Computed values

Crystal  Symmetry  System  Method  N magnetic moment [Bohr magnetons]
Co  Fm-3m  atomic nitrogen adsorbed on the (111) surface, unreconstructed (332) vicinal face with 11.3 Å terraces, close-packed B ledges (triangular microfacets) decorated with one nitrogen atom per 7.3 Å, each in an fcc hollow and attached to 2 edge-row and 1 terrace Co  DFT (PBEsol)  0.1